Calculated properties

GaN(0001) carrying 0.75 F per outermost Ga atom, with 3.8 N/nm² each replaced by 3 F, 1.05 nm² cell; r2SCAN+rVV10 (remark: a rebuilt layer, which a real surface needn't reach; from a provisional projection; the polar slab has an unscreened field); ICOHP averaged over the bonds from added F to its Ga neighbours (2 bonded, one or more over 0.6 Å higher than the F): -4.32 eV; average F-Ga bond order (ICOBI) for added F bonded to 2 Ga (at least one of them more than 0.6 Å above the F): 0.37